First-principles data

When the band of the rock of CH3 bonded to Si (the highest in wavenumber of 3 such; 3 modes per cell) at the reacting site before the step O-SiMe3* + AlCl3 → O-AlCl2* + SiMe3Cl (earlier: SiMe3(NMe2) binds at O-H and loses NMe2 as HNMe2) on hydroxylated α-cristobalite SiO2(101) (single silanols, 4.9 OH/nm²) (1.6 nm² cell) is calculated with GGA-PBEsol (remark: such values missed their lab check in r2SCAN+rVV10), the intensity-weighted centroid of the harmonic frequencies is 830 cm^-1.